| Formula | Symmetry | Method | Formation enthalpy [eV/atom] |
|---|---|---|---|
| PtIn2Se5 | C2/m, #12 | r2SCAN+rVV10 | -0.55 |